Within GGA-PBEsol, the (001) face of VCoSi (Pnma, no. 62) (film thickness 10.1 Å) is found to have a density of electronic states g(E) within roughly 0.2 eV on either side of the Fermi level of 1.134 states/eV per atom.